Simulation summary

formula & functional & electronic DOS in a window of about ±0.2 eV centered on the Fermi energy [states/eV per atom] & near-EF spin polarization [%] & largest single-site spin moment (m_max) [Bohr magnetons] \\
\hline
cubic RuCaO3 & RPBE & 0.400 & -11.57 & 1.351 \\